HSE06 on r2SCAN+rVV10 geometries run on Si-doped 180° (010) domain wall (Si on the Hf site) in the polar orthorhombic Pca2_1 phase of HfO2, same tetragonal pattern either side, aligned polar layers, biaxial strain of +1% across the polar axis, charge state 0, defect position (0, 0, 0) relative to the non-polar parent cell, one defect per 53 Å² of wall, wall stepping with oxygen held in its cation tetrahedron (remark: not checked against measurements) finished: barrier for the same area of wall without the defect = 0.318 eV
r2SCAN+rVV10 run on Ga substituting for Ti at the head-to-tail 90° (101) domain wall in tetragonal PbTiO3, -1 charge state, defect on the (0.5, 0.5, 0.5) site of the nonpolar parent phase's unit cell, one defect for every 89 Å² of wall (remark: not checked against measurements; a lower bound) finished: barrier for the same area of wall without the defect = 0.043 eV